{"formula": "BaCaAg", "sg": "Cmcm, no. 63", "xc": "MACE-MPA-0 (machine-learned potential)", "heat of formation [eV per atom]": -0.2}